Simulation summary

Calculations on PuCo2 [Fd-3m] with mBEEF (remark: doubtful) yield a density of electronic states g(E) within roughly 0.2 eV on either side of the Fermi level of 2.218 states/eV per atom, a near-E_F spin polarization of 88.75 % and a largest on-site spin moment of 5.579 μ_B.

Calculations on TiVIr6 [P-6m2] (at 20 GPa) with HSEsol yield a density of electronic states g(E) within roughly 0.2 eV on either side of the Fermi level of 0.309 states/eV per atom.

Calculations on LaTiAl2O6 [P-3m1] (on the lattice of LaLuAl2O6) with MS0 yield a density of electronic states g(E) within roughly 0.2 eV on either side of the Fermi level of 0.379 states/eV per atom, a near-E_F spin polarization of 100 % and a largest on-site spin moment of 0.934 μ_B.

With LDA, we obtain for molybdenum diphosphide (MoP2) [Cmc21] (at 12 GPa) a density of electronic states g(E) within roughly 0.2 eV on either side of the Fermi level of 0.151 states/eV per atom.

With GGA-PBEsol, we obtain for Sm3InO [Pm-3m] a density of electronic states g(E) within roughly 0.2 eV on either side of the Fermi level of 4.728 states/eV per atom, a near-E_F spin polarization of 83.51 % and a largest on-site spin moment of 5.507 μ_B.

Calculations on Cr2GeN [P63/mmc] (on the lattice of Ti2GeN) with v2-sregTM yield a density of electronic states g(E) within roughly 0.2 eV on either side of the Fermi level of 0.638 states/eV per atom, a near-E_F spin polarization of 20.34 % and a largest on-site spin moment of 2.515 μ_B.

With LDA, we obtain for DyCu2Si2 [I4/mmm] (remark: doubtful: the cells may be in different spin or electronic states, so their differences needn't come from the stated change) a density of electronic states g(E) within roughly 0.2 eV on either side of the Fermi level of 3.336 states/eV per atom and a near-E_F spin polarization of -92.24 %.

Calculations on Zr3S2Se2Te2 [P-3m1] (+2% biaxial strain in the (0001) plane, other dimensions held) with LDA yield a density of electronic states g(E) within roughly 0.2 eV on either side of the Fermi level of 0.178 states/eV per atom.